DFT results

We ran r2SCAN meta-GGA on Ca₂Al₄Si₅O₁₈ in Cccm and found that its net spin moment is 0.00 μB/atom.